First-principles data

## tetragonal PbAlMn (P4/nmm), in the unit cell of MnAlGe
DFT-PBE results
magnetic moment per atom: 0.56 μB/atom

## tetragonal TaTiSr2O6 (P4/mmm), +0.75% (001) biaxial strain
DFT-PBEsol results
strain perpendicular to the (001) plane: -0.385 %

## orthorhombic Al2Co (Fddd)
PET-OMat-S (machine-learned potential) results
mean atomic volume: 14.0 Å³/atom

## trigonal ZnHg2MgS4 (P3m1)
MACE-MPA-0+D3(BJ) (machine-learned potential) results
ΔEf: -0.67 eV/atom

## trigonal GaInAsSb (P3m1)
DFT-PBE results
ΔEf: -0.12 eV/atom

## trigonal Mg2Cd2S3Te (P3m1)
DFT-HSE06 results
theoretical electronic band gap: 1.28 eV

## orthorhombic ordered Pd2Ge0.75Si0.25 (Pmm2)
DFT-PBEsol results
ΔEf: -0.47 eV/atom

## indium(III) phosphide, -1.2% (001) biaxial strain
GW (G0W0 from LDA) results
theoretical lowest direct bandgap: 1.260 eV
measured: unstrained InP (zincblende, F-43m): band gap 1.34 eV (300 K, direct)